Relaxed structures from a DFT study of the reaction Ti(CH3)Cl3* → Ti(CH2)Cl3* + H* on Al-terminated γ-TiAl(110) precovered with 8.8 Cl per nm²

They can include metastable forms and reference structures, such as a clean host or a free molecule. Learned potentials proposed many of the starting structures, and made any amorphous part.

A slab (Al48Cl12Ti36), relaxed in rev-vdW-DF2 with the first 48 atoms held:
96
Lattice="12.1905 0 0 -4.0635 11.2331 0 0 0 27.5" pbc="T T F"
Al 0 1.404 6
Al 4.064 1.404 6
Al 8.127 1.404 6
Al 0 4.212 6
Al 4.064 4.212 6
Al 8.127 4.212 6
Al 0 7.021 6
Al 4.064 7.021 6
Al 8.127 7.021 6
Al 0 9.829 6
Al 4.064 9.829 6
Al 8.127 9.829 6
Ti 2.032 0 7.404
Ti 6.095 0 7.404
Ti 10.159 0 7.404
Ti 2.032 2.808 7.404
Ti 6.095 2.808 7.404
Ti 10.159 2.808 7.404
Ti -2.032 5.617 7.404
Ti 2.032 5.617 7.404
Ti 6.095 5.617 7.404
Ti -2.032 8.425 7.404
Ti 2.032 8.425 7.404
Ti 6.095 8.425 7.404
Al 0 1.404 8.808
Al 4.064 1.404 8.808
Al 8.127 1.404 8.808
Al 0 4.212 8.808
Al 4.064 4.212 8.808
Al 8.127 4.212 8.808
Al 0 7.021 8.808
Al 4.064 7.021 8.808
Al 8.127 7.021 8.808
Al 0 9.829 8.808
Al 4.064 9.829 8.808
Al 8.127 9.829 8.808
Ti 2.032 0 10.212
Ti 6.095 0 10.212
Ti 10.159 0 10.212
Ti 2.032 2.808 10.212
Ti 6.095 2.808 10.212
Ti 10.159 2.808 10.212
Ti -2.032 5.617 10.212
Ti 2.032 5.617 10.212
Ti 6.095 5.617 10.212
Ti -2.032 8.425 10.212
Ti 2.032 8.425 10.212
Ti 6.095 8.425 10.212
Al 8.149 1.402 11.561
Al 4.055 4.152 11.625
Al 8.141 4.247 11.572
Al 4.049 6.986 11.571
Al 8.136 7.081 11.626
Al 4.042 9.831 11.561
Al -0.02 1.388 11.694
Al 4.033 1.411 11.709
Al -0.036 4.233 11.679
Al 0.036 7.001 11.679
Al 0.02 9.845 11.694
Al 8.157 9.822 11.709
Ti 6.248 2.795 12.911
Ti 6.094 5.615 12.949
Ti 5.943 8.437 12.91
Ti 6.199 0.064 13.008
Ti 10.094 2.826 13.027
Ti 2.131 5.57 13.02
Ti 10.062 5.662 13.02
Ti 2.097 8.407 13.027
Ti 5.992 11.169 13.008
Ti 2.031 0.001 13.085
Ti 1.9 2.87 13.065
Ti -1.903 8.365 13.065
Al 4.326 4.233 14.348
Al 8.076 4.25 14.314
Al 4.115 6.984 14.314
Al 7.861 6.996 14.349
Al 8.246 1.421 14.44
Al 3.946 9.812 14.44
Al 11.508 1.317 14.732
Al 0.682 9.916 14.731
Cl 1.756 1.48 15.071
Cl 1.229 4.52 15.126
Cl -1.233 6.717 15.122
Cl -1.755 9.755 15.07
Al -1.213 3.983 15.17
Al 1.21 7.25 15.169
Al 5.666 1.299 15.412
Al 6.527 9.934 15.41
Cl 4.409 3.068 16.36
Cl 7.783 8.165 16.359
Cl 7.576 1.688 16.718
Cl 4.617 9.543 16.717
Cl 11.431 0.318 16.872
Cl 0.76 10.915 16.871
Cl 10.669 4.055 17.286
Cl 1.512 7.182 17.286
